1. one W atom on free-standing monolayer h-BN with a divacancy: RPBE on r2SCAN+rVV10 geometries (remark: the same calculation in r2SCAN+rVV10 missed its lab check) binding energy (at its deepest site, against the free atom, positive if bound) 8.19 eV, energy relative to the free atom (at the transition state for passing through) -7.25 eV, energy relative to an adatom on the pristine sheet (at its deepest site) -8.31 eV, energy relative to an adatom on the pristine sheet (at the transition state for passing through) -7.37 eV
2. copper (Cu) in Fm-3m, interstitial H paired with Mo substituting for Cu, 1.80 Å pair in a 108-site cell, 3 host atoms common to both first shells, H–Cu coordination number 3: DFT-r2SCAN (remark: not checked against measurements) binding energy (positive if they attract) 0.049 eV
3. Mn adatom on a free-standing 1H-TaS<sub>2</sub> monolayer containing a single top-layer S vacancy: r2SCAN+rVV10 on rev-vdW-DF2 geometries (remark: this method missed its lab check; noisy, as this method makes the sheet falsely magnetic) binding energy (at its deepest site, against the free atom, positive if bound) 3.07 eV, energy relative to the free atom (at the transition state for passing through) -0.08 eV, energy relative to an adatom on the pristine sheet (at its deepest site) 0.28 eV, energy relative to an adatom on the pristine sheet (at the transition state for passing through) 3.27 eV
4. isolated Ru atom on defective free-standing ML 1T-TiS<sub>2</sub> (one V_S, upper S sublayer): rev-vdW-DF2 on r2SCAN+rVV10 geometries (remark: the same calculation in r2SCAN+rVV10 missed its lab check; a lower state that displaces an atom of the sheet isn't counted) binding energy (at its deepest site, against the free atom, positive if bound) 5.58 eV, energy relative to an adatom on the pristine sheet (at its deepest site) -0.16 eV
5. one Ir atom on a free-standing trigonal-prismatic (1H) WS<sub>2</sub> monolayer lacking one S atom in the upper face and the S atom directly beneath it: rev-vdW-DF2 on r2SCAN+rVV10 geometries (remark: the same calculation in r2SCAN+rVV10 missed its lab check) binding energy (at its deepest site, against the free atom, positive if bound) 5.51 eV, energy relative to the free atom (at the transition state for passing through) -3.16 eV, energy relative to an adatom on the pristine sheet (at its deepest site) -2.42 eV, energy relative to an adatom on the pristine sheet (at the transition state for passing through) -0.08 eV
6. single Al atom on free-standing graphene with a six-atom vacancy (one ring removed) whose 6 edge atoms are each terminated by one F: r2SCAN+rVV10 (remark: this method missed its lab check; a lower state that displaces an atom of the sheet isn't counted) binding energy (at its deepest site, against the free atom, positive if bound) 1.03 eV, energy relative to bulk Al (at its deepest site) 2.70 eV, energy relative to an adatom on the pristine sheet (at its deepest site) 0.04 eV
7. single Zn atom on free-standing graphene with a six-atom vacancy (one ring removed) whose 6 edge atoms are substituted by N: r2SCAN+rVV10 (remark: this method missed its lab check) binding energy (at its deepest site, against the free atom, positive if bound) 1.75 eV, energy relative to bulk Zn (at its deepest site) -0.06 eV, energy relative to an adatom on the pristine sheet (at its deepest site) -1.60 eV
8. one W atom on free-standing monolayer 1H-WS2 with a vacancy of one W and three of its S neighbours (cut from the upper face): RPBE on r2SCAN+rVV10 geometries (remark: the same calculation in r2SCAN+rVV10 missed its lab check) binding energy (at its deepest site, against the free atom, positive if bound) 8.83 eV, energy relative to an adatom on the pristine sheet (at its deepest site) -8.02 eV
9. aluminum (Al) in Fm-3m, interstitial O paired with Ru substituting for Al, 3.37 Å pair in a 108-site cell, 2 host atoms common to both first shells, O–Al coordination number 4: RPBE on rescaled r2SCAN geometries (remark: not checked against measurements; takes r2SCAN's k-mesh correction, which is too large for this functional; may not be converged with the k-mesh) binding energy (positive if they attract) 0.069 eV
10. isolated Pt atom on defective free-standing ML 1T-SnS<sub>2</sub> (one V_S, upper S sublayer): r2SCAN+rVV10 (remark: this method missed its lab check) binding energy (at its deepest site, against the free atom, positive if bound) 6.60 eV, energy relative to the free atom (at the transition state for passing through) -4.44 eV, energy relative to bulk Pt (at its deepest site) -0.49 eV, energy relative to bulk Pt (at the transition state for passing through) 1.67 eV, energy relative to an adatom on the pristine sheet (at its deepest site) -1.64 eV, energy relative to an adatom on the pristine sheet (at the transition state for passing through) 0.53 eV
11. one Cs atom on a perfect, vacancy-free 1T-TiS<sub>2</sub> ML sheet (freestanding): rev-vdW-DF2 on r2SCAN+rVV10 geometries (remark: the same calculation in r2SCAN+rVV10 missed its lab check) binding energy (at its deepest site, against the free atom, positive if bound) 3.40 eV, energy relative to the free atom (at the transition state for passing through) 4.12 eV
12. Ag adatom on a free-standing 1H-WSe<sub>2</sub> monolayer containing a single top-layer Se vacancy: rev-vdW-DF2 on r2SCAN+rVV10 geometries (remark: the same calculation in r2SCAN+rVV10 missed its lab check) binding energy (at its deepest site, against the free atom, positive if bound) 2.08 eV, energy relative to the free atom (at the transition state for passing through) 3.33 eV, energy relative to an adatom on the pristine sheet (at its deepest site) -1.50 eV, energy relative to an adatom on the pristine sheet (at the transition state for passing through) 3.92 eV